Computed values

Compound, Symmetry, System, Theory, Remark, Result
"bare diamond(100), with symmetric dimers (2×1)", -, "etch step O3(g) → O (on 1 C) + O2 (on 1 C) (O3 breaking its O-O bond), 1.01 nm² cell", HSE06-D3(BJ)//r2SCAN+rVV10, not checked against measurements; its electronic state is in doubt; r2SCAN+rVV10's magnetism here may be an artefact, product energy with respect to the separated reactants -4.52 eV
8-formula-unit BaZrO3 perovskite supercell with 1 Ga substituted for Zr and 1 F for O, -, "lowest arrangement found, stress-free, space group P1, pseudocubic axes a ≤ b ≤ c, single domain at 0 K and fixed strain", DFT (PBEsol), "the same calculation in r2SCAN+rVV10 missed its lab check; functionals disagree on whether it's polar; the cell is polar, so this may be a frozen ferroelectric's response; its symmetry isn't settled", average static permittivity ⟨ε_s⟩ 46.8; static ε_r (E ∥ a) 45.0; static κ along the b axis 45.1; static ε_r along c 50.4
GeS2 (amorphous), -, "reaction Ge-S + H2 → Ge-H + H-S of one molecule with one Ge-S bond, at one 2.26 Å bond picked as typical, with the attacked Ge bonded to 4 S, and the leaving S to 2 Ge at an angle of 83° to the bond", PBE0-D3(BJ) on r2SCAN+rVV10 geometries, "barely checked against measurements; a learned potential made the glass; probably about 0.2 eV too low, to judge by coupled cluster on molecules", energy of the transition state with respect to the separated reactants (free molecule and glass) 2.06 eV; barrier height from the molecule's lowest-energy configuration adjacent to the bond 2.14 eV
interstitial C defect in the near-interface region of an Al2O3/4H-SiC(0001) stack, -, "4.4 Å into the amorphous Al2O3 from interface 2, the C face, (000-1), of 4H-SiC against Al2O3, bonded to 1 Al + 2 O at charge +2, bonded to 3 Al + 1 O at charge -2", hybrid DFT (HSE06), one site in one model; includes a wider rearrangement of the stack; this method missed its lab check, 0/-1 trap level above the valence band edge of amorphous Al2O3 3.89 eV; (0/-1) charge transition level below the CBM of amorphous Al2O3 1.55 eV
(0001)-oriented wurtzite Al0.67Sc0.33N between short-circuited titanium-terminated TiN(111) electrodes, -, "8 cation planes thick, ordered alloy with zigzag chains of the rarer cation, rock-salt TiN strained to fit the film, single domain, with Ga in place of all the outermost cations at its top interface, polarized away from the top interface", r2SCAN+rVV10, "not checked against measurements; the electrode is strained by up to 5.6%; an interface reacted; carriers spilled into the film in r2SCAN+rVV10, so barriers and fields reflect a pinned band edge, not the interface", out-of-plane polarisation at the film centre normalised to the bulk value 113 %
fluorinated bixbyite Y2O3(111) at a bridging F coverage of 3.1 nm⁻², -, "surface O atom (bonded to H and 3 Y; 0.6 Å below the adsorbate-free surface's top heavy atom) beside reacted acetylacetone (enol) (split into C5H7O2 (on Y) and H (on O)), coverage 0.52 per nm²", r2SCAN on r2SCAN+rVV10 geometries, other products may be lower, ground-state q_Bader(O) -1.42 e; Bader charge of O with the core hole (hole charge included) -0.91 e
3C-SiC, F-43m, "Fe on Si's site, net spin 4 μB at charge 0 and 5 μB at charge -1", DFT (r2SCAN), this method missed its lab check, (−1/0) defect level above the top of the valence band 0.92 eV; (−1/0) defect level below the bottom of the conduction band 0.80 eV
clean MgO(100) surface, -, "ordered monolayer of the phosphonic acid C8H19O3P (R-PO(OH)2 → RPO3H* + H*, R = octyl, H* on a surface anion), 4.55 molecules per nm², 2 per cell", rev-vdW-DF2, "not checked against measurements; protons moved, so the layer isn't quite the equation's product; the molecules pull a cation off the surface, and may etch it", energy of reaction per attached molecule starting from the unfunctionalised substrate and the gas (negative if downhill) -3.15 eV; grafting energy per unit area from the vapour onto the ungrafted surface (negative = favourable) -14.3 eV/nm²
theta-Al2O3, -, "N–N defect pair (N_O–N_O), charge +1, spin 1/2, on the O site with 3 Al at a mean 1.79 Å and the O site with 3 Al at a mean 1.79 Å, about C2h symmetry, nucleus: Al with 3 O at 1.73 to 1.76 Å and 1 N at 1.99 Å, 1.99 Å from the atom with the most spin, mean of 4 alike", hybrid DFT (HSE06), this charge is never the stable one; the isotropic part lacks core polarization, ²⁷Al principal hyperfine constant A_ii (smallest in magnitude) 39.0 MHz; intermediate-magnitude principal component of A(²⁷Al) 39.6 MHz; ²⁷Al principal hyperfine constant A_ii (largest in magnitude) 61.7 MHz
AlN(10-10) fully covered with Al–NH2 and N–H groups (one adsorbate per top-layer Al or N), -, "band of the N-H stretch of NH bonded to three Al (one mode per cell) at the reacting site after the step N-H* + N-Hf(NH2)3* → (N)2Hf(NH2)2* + NH3 (earlier: HfCl4 binds at N-H and loses Cl as HCl, then NH3 replaces the grafted group's Cl with NH2, releasing HCl (three times)), 0.9 nm² cell", r2SCAN+rVV10, the product may have lower forms, wave number (harmonic) 3357 cm-1; 0→1 transition wavenumber (Morse oscillator estimate) 3192 cm-1; ω_harm (D in place of H) 2451 cm-1
amorphous indium gallium zinc oxide with an atomic ratio of In:Ga:Zn = 3:1:2, -, "O atom (bonded to 3 In and 1 Ga; 2.76 Å from the defect) at an O vacancy (charge +2; the missing O was bonded to 1 In, 1 Ga and 1 Zn; nearest metals Zn at 1.8 Å, Ga at 2.0 Å, In at 2.6 Å, In at 3.3 Å and In at 3.4 Å)", DFT (r2SCAN), such values missed their lab check; a learned potential made the glass; the structure isn't a minimum in HSE06, ¹⁷O NMR quadrupolar coupling parameter C_Q 3.38 MHz; EFG asymmetry parameter η 0.47
alpha-quartz SiO2, -, "Al–H defect pair (Al_Si–H_i), net spin 0 μB at charge 0 and 1 μB at charge -1", HISS, one charge is never the lowest (negative U); from an extrapolated curve; such values missed their lab check, "relaxation energy in charge state -1, from the equilibrium geometry of charge state 0 3.94 eV"
"detachment of the CCH2CH2CHCHCH2CH2CH ring from Rh(cyclo[CCH2CH2CHCHCH2CH2CH])* on Rh(100), with both the ring and Rh remaining adsorbed", -, -, r2SCAN+rVV10//rev-vdW-DF2, the same calculation in rev-vdW-DF2 missed its lab check, activation energy from the adsorbed reactant 1.14 eV
"Si(100)-(2×1), with one H on each dimer atom", -, "one impact of a neutral 50 eV Ar atom, incident at 75° from the normal, on a line that passes 1.61 Å from H 1.4 Å above the top and 0.75 Å from H 1.4 Å above the top, slab at 0 K, depths below the host's highest atom, negative above it", r2SCAN molecular dynamics, "one trajectory, not a mean", projectile KE after 0.8 fs 50.00 eV; projectile KE after 5 fs 49.99 eV; projectile KE after 9.2 fs 49.98 eV; projectile KE after 13.4 fs 49.99 eV; projectile KE after 17.6 fs 50.01 eV; projectile KE after 21.7 fs 50.03 eV
cuprite Cu2O, -, "Mg–Na defect pair (Mg_Cu–Na_Cu), in its lowest form at each charge", DFT (r2SCAN), not checked against measurements, "lowest diagonal component of the elastic dipole tensor in its principal axes, for charge state +1 and a Fermi level at the valence band edge (positive if it swells the crystal) -13.6 eV; P_2 (principal elastic dipole components ordered P_1 ≤ P_2 ≤ P_3, positive = expansive), q = +1, E_F = E_VBM -12.4 eV; largest elastic dipole eigenvalue at charge +1, Fermi energy at the valence-band maximum (positive if the lattice expands) -9.8 eV"
gaseous SiF(OEt), -, name: ethoxofluorosilicon, G0W0@ωB97X-D3(BJ)//ωB97X-D3(BJ), -, "negative of the energy of occupied level 7 relative to vacuum, counted from the highest, degenerate levels grouped 15.4 eV; negative of the energy of occupied level 8 relative to vacuum, counted from the highest, degenerate levels grouped 15.6 eV; negative of the energy of occupied level 9 relative to vacuum, counted from the highest, degenerate levels grouped 16.7 eV; negative of the energy of occupied level 10 relative to vacuum, counted from the highest, degenerate levels grouped 17.2 eV; negative of the energy of occupied level 11 relative to vacuum, counted from the highest, degenerate levels grouped 18.4 eV"
gaseous GeCl3(OSiMe3), -, name: trichloro(trimethylsiloxy)germane, G0W0@ωB97X-D3(BJ)//ωB97X-D3(BJ), -, "negative of the energy of occupied level 1 relative to vacuum, counted from the highest, degenerate levels grouped 11.0 eV; negative of the energy of occupied level 2 relative to vacuum, counted from the highest, degenerate levels grouped 12.1 eV; negative of the energy of occupied level 3 relative to vacuum, counted from the highest, degenerate levels grouped 12.6 eV; negative of the energy of occupied level 4 relative to vacuum, counted from the highest, degenerate levels grouped 12.9 eV; negative of the energy of occupied level 5 relative to vacuum, counted from the highest, degenerate levels grouped 13.9 eV; negative of the energy of occupied level 6 relative to vacuum, counted from the highest, degenerate levels grouped 14.2 eV"
an extra Y atom in amorphous AlN, -, "charge +3, Fermi level at mid-gap, mean over cells' lowest sites", r2SCAN+rVV10 on r2SCAN geometries, not checked against measurements; a learned potential made the glass, dissolution energy relative to bulk Y 0.04 eV; solution energy referenced to the isolated Y atom -4.29 eV
gas-phase abstraction SiH(N(CH3)2)3 + NH2 → SiH(N(CH2)(CH3))(N(CH3)2)2 + NH3, -, -, ωB97M-V//ωB97X-D3(BJ), -, ΔH of reaction at 298 K -68.6 kJ mol⁻¹; molar Gibbs energy change on reaction at 100 °C and a pressure of 1 bar -72.7 kJ mol⁻¹; molar Gibbs energy change on reaction at 200 °C and a pressure of 1 bar -74.0 kJ mol⁻¹; molar Gibbs energy change on reaction at 300 °C and a pressure of 1 bar -75.3 kJ mol⁻¹; molar Gibbs energy change on reaction at 400 °C and a pressure of 1 bar -76.8 kJ mol⁻¹
Ni solute at the Σ13 (431)/[-111] symmetrical tilt grain boundary of bcc Mo, -, "substituting for Mo 1.7 Å from the boundary plane, one solute atom per 1.01 nm²", DFT (r2SCAN), this method missed its lab check, energy of the segregated solute minus that of the solute on a substitutional site in bulk Mo -0.58 eV
In-Ga-O in the amorphous phase (In:Ga at. ratio 1:5), -, "Ga atom (neighbours O at 1.82, 1.86 and 2.01 Å; H at 1.52 Å; nearest metal Ga at 2.97 Å; 1.52 Å from the defect) at interstitial H (charge -1; as H on metal; nearest metals Ga at 1.5 Å, Ga at 2.2 Å, Ga at 2.6 Å, Ga at 3.2 Å and Ga at 3.3 Å)", DFT (r2SCAN), "not checked against measurements; a learned potential made the glass; usually not the lowest form at this charge; without the cell's charged background, about 0.2 eV higher per unit of positive charge; with the core hole its sign may differ", "ΔE_B(Ga 1s, initial state) with respect to the pristine-film Ga average -0.42 eV; initial-state Ga 1s core-level shift (CLS) from the same atom's binding energy in the pristine structure -0.71 eV"
monoclinic ZrO2, P21/c, "Ir on Zr's site, net spin 0 μB at charge -1 and 1 μB at charge -2", hybrid DFT (HSE06), one charge is never the lowest (negative U), (−2/−1) defect level above the top of the valence band 4.50 eV; (−2/−1) defect level below the bottom of the conduction band 0.79 eV
InGaZnO4 (amorphous), -, "one Ne atom, at one cell's lowest site, centred 2.09 Å from the nearest atom of the undisturbed glass, closest contact Ne to O 2.42 Å", r2SCAN on r2SCAN+rVV10 geometries, not checked against measurements; a learned potential made the glass, "gas insertion energy E_ins (w.r.t. the free gas, negative for binding) 0.62 eV"
interstitial hydrogen just below the iridium (111) surface, -, "1.7 H atoms/nm², most stable site 2.15 to 4.3 Å deep", rev-vdW-DF2, -, reaction energy ΔE for 1/2 H2(g) → absorbed H (ΔE < 0 exothermic) 1.04 eV
aqueous [Ga(H2PO4)3(H2O)3], -, "octahedral, singlet, ligand bound by 3 phosphoryl O, protonated at phosphoryl O ×6; ligand, in any protonation state: phosphate", B3LYP-D4/C-PCM with no outer waters, a structure keeps a stray imaginary mode, bond length r(O-H) at the H bearing the most positive charge 0.973 Å; zero-point energy (ZPE) 507.8 kJ mol⁻¹; CN(Ga) 6
clean Cu(100) surface, -, "O atom (bonded to C, and to Cu of the surface; accepting an H bond from O) of intact adsorbed acetylacetone (enol), coverage 0.99 per nm²", r2SCAN on r2SCAN+rVV10 geometries, -, ground-state q_Bader(O) -1.20 e; Bader charge of O with the core hole (hole charge included) -0.75 e; Bader electrons gained by the adsorbate upon core-hole creation (overestimates the charge transfer) 0.73
polar orthorhombic (Pca21) HfO2 with Se on 3.12% of the anion sites, -, "stress-free, Hf32O62Se2 cell, uniform polarization reversal through the tetragonal structure", r2SCAN+rVV10, the tetragonal structure is distorted, volume per cation at the transition state 34.67 Å³; computed E_gap (at the transition state) 2.44 eV
"aqueous cleavage of the Si-Si bond of SiF2-Si on an edge of a ten-atom silicon cage capped with H, as on a (100) face (a cluster model of silicon), by F⁻ with NH4⁺", -, "3 further explicit waters, etchant at 1 mol/L, its parts already together, associative path", r2SCAN-D4/SMD//B3LYP-D4, "this method missed its lab check; in ωB97M-V/SMD it lies below a neighboring minimum, so is no barrier from that side", Gibbs energy of the third activated complex (Si-O bond forming) minus the summed Gibbs energies of the individual reactants at 25 °C 39.4 kJ mol⁻¹
Co, "P63/mmc, no. 194", "step along [0001] on the (10-10) surface, unreconstructed, terrace ending in a close pair of planes, one layer high, from the vicinal (3-1-20) surface with terraces 6.1 Å wide, lowest-energy edge termination in PBEsol, whose least coordinated atom is Co with 7 neighbours, mean over the Co atoms with 7 neighbours within 2.92 Å", DFT (PBEsol), -, outward displacement from the bulk position normal to the vicinal surface -0.10 Å; average change from bulk in the lengths of bonds to neighboring atoms -2.1 %; ε_d − E_F (occupied states only) -2.17 eV; on-site magnetic moment m 1.85 Bohr magnetons
NbN, "P-6m2, no. 187", "Ir replacing N (Ir_N), rich limits set by the pure elements or spontaneous vacancies, ignoring other compounds", PBEsol on r2SCAN geometries, not checked against measurements, "solution energy of Ir under Nb-rich conditions, relative to bulk Ir 7.06 eV; solution energy of Ir under N-rich conditions, relative to bulk Ir 9.72 eV"
HfSiO4, "I41/amd, no. 141", "F–Y defect pair (F_O–Y_Hf), charge -1, spin 1/2, about Cs symmetry, nucleus: Hf with 7 O at 2.10 to 2.23 Å and 1 F at 2.34 Å, 3.3 Å from the atom with the most spin", hybrid DFT (HSE06), this charge is never the stable one; the isotropic part lacks core polarization, isotropic hyperfine coupling constant of ¹⁷⁷Hf 14.2 MHz; ¹⁷⁷Hf dipolar HFC A_dip (A∥ = A_iso + 2A_dip) 1.20 MHz
Ga-Zn-O in the amorphous phase (Ga:Zn at. ratio 2:1), -, "O atom (bonded to 2 Ga and 1 Zn; 3.07 Å from the defect) at interstitial H (charge -1; as a hydroxyl; nearest metals Ga at 2.3 Å, Zn at 2.4 Å, Ga at 2.5 Å, Ga at 2.5 Å and Zn at 2.7 Å)", HSE06 on r2SCAN geometries, such values missed their lab check; a learned potential made the glass; metals trap two of the electrons; includes a lasting rearrangement of the glass, ¹⁷O NMR quadrupolar coupling parameter C_Q 5.70 MHz